{"formula": "ZnCN2", "sg": "R-3m", "xc": "PBEsol", "static ε_r": 16.6}
{"formula": "KHS", "sg": "P21/m", "case": "(001)-plane biaxial strain: -2.4%", "xc": "r2SCAN", "static ε_r": 5.5}
{"formula": "AlGa2In2N5", "sg": "I-4m2", "xc": "PBEsol", "remark": "doubtful", "static ε_r": 11.7}
{"formula": "enargite-type Cu3PS4", "case": "-1.5% biaxial strain in (010), no Poisson relaxation", "xc": "PBEsol", "remark": "doubtful", "static ε_r": 11.2}
{"formula": "ZnCu2I4", "sg": "I-42m", "case": "uniaxial strain ∥ [100]: +2%, transverse dimensions constant", "xc": "PBEsol", "static ε_r": 7.2}
{"formula": "Cd2MgTe3", "sg": "Cmc21", "case": "uniaxial strain ∥ [001]: -1.5%", "xc": "r2SCAN", "static ε_r": 9.1}
{"formula": "Ti4Pt4In2BiSb", "sg": "I-4", "case": "+4.5% uniaxial strain along [110]", "xc": "r2SCAN", "remark": "doubtful", "static ε_r": 27.3}
{"formula": "Cs2TeBr3Cl3", "sg": "Cm", "xc": "r2SCAN", "static ε_r": 7.3}